compound & case & theory & remark & result \\
\hline
isolated Li⁰–F⁰ atom pair & lowest-energy state found, with respect to the isolated atoms & scalar-relativistic MP2 & not checked against measurements; less sure, as one determinant describes the pair poorly & interaction energy (0.1 Å apart) 2223.5 eV; interaction energy (0.125 Å apart) 1583.6 eV; interaction energy (0.15 Å apart) 1173.3 eV \\
gas-phase dissociation NiF(dmap)⁻ → NiF⁻ + dmap & dmap: 1-dimethylamino-2-propoxo & ωB97M-V//ωB97X-D3(BJ) & not checked against measurements; a ground state's spin is unsure; an electronic state is unsure & dissociation energy at 0 K 3.92 eV \\
(210) slab in vacuum with 16 cation layers cleaved from bulk rock-salt MgO (space group Fm-3m) & 2×1 slab, coverage of 2 HF per 39 Å² on each face & r²SCAN+rVV10 & not checked against measurements; sensitive to the arrangement of H & magnitude of the difference between its faces' vacuum levels 0.00 eV; change in ionisation energy from the bare film (from the bulk band edge, mean of both faces) 0.78 eV \\
gas-phase ion-pair formation e⁻ + W(NtBu)2(NMe2) → W(NtBu)(NMe2)⁻ + NtBu⁺ (rearranged) + e⁻ & - & B2GP-PLYP-D3(BJ)//ωB97X-D3(BJ) & not checked against measurements; a ground state's spin is unsure & thermochemical threshold energy at 0 K 11.13 eV \\
adsorbed SiCl3N(CH3)2 on Si-terminated C54-TiSi2(111) & - & r²SCAN+rVV10//rev-vdW-DF2 & the same calculation in rev-vdW-DF2 missed its lab check on binding energies & harmonic free energy of adsorption at 10 Pa (200 °C) 0.68 eV; harmonic free energy of adsorption at 10 Pa (300 °C) 0.95 eV; harmonic free energy of adsorption at 10 Pa (400 °C) 1.22 eV \\
gaseous C2H3Cl & name: chloroethylene & ωB97X-D3(BJ) & - & C-H bond length 1.083 Å; C-C distance 1.320 Å; C-Cl bond length 1.728 Å \\
α-AlF3(01-12) carrying one AlF3 adspecies & ligand transfer F* + SiCl4 → Cl* + SiFCl3, which hands Cl to the added Al atom (originally bonded to 5 F), cell area 1.92 nm² & HSE06-D3(BJ)//r²SCAN+rVV10 & not checked against measurements & adsorption energy before reaction (negative if bound) -0.67 eV; reaction energy (from the separated reactants to the adsorbed products, before desorption) -0.43 eV; reaction energy (from the separated reactants to the separated products, in the surface's lowest form found) -0.21 eV \\
reduced-density amorphous SiO2 & one He atom, min.-energy site, 1 cell, d(center–nearest atom) = 3.04 Å in pristine glass, min. contact d(He···O) = 3.04 Å & r²SCAN+rVV10 & not checked against measurements; the glass is a bond-switching model & solution energy (from the free gas, negative if bound) -0.03 eV; zero-point correction to the solution energy 0.01 eV \\